1. famatinite InGa₃As₄, pressure: 3 GPa: HSE06 hybrid DFT calculated lowest direct bandgap 1.246 eV; vs experimental value: In0.25Ga0.75As (alloy, F-43m): band gap = 1.18 eV (film, strained on GaAs, optical measurement)
2. Si₂ZrTiO₈ (Imm2): HSE06 hybrid DFT calculated lowest direct bandgap 3.710 eV